Simulation summary

ZrSnSe4 (P2/m), sheet, 1 layer | LDA | cleavage energy Ecl 0.3 J m-2
sinoite (disilicon dinitride oxide), (110) surface plane, 14.2 Å film | PBE+D3(BJ) (remark: doubtful: it includes the strain energy of another functional's geometry) | surface energy γ 2.0 J m-2
BiGaInSb (R3m, rhombohedral) | PBEsol | lattice constant a 4.527 angstrom | cell length c 22.42 angstrom
AsGaInSb (R3m, rhombohedral), tin atom occupying an indium lattice site, 1 in 7 | optB88-vdW (remark: doubtful) | N(E) within ~0.4 eV of EF 0.145 states/eV per atom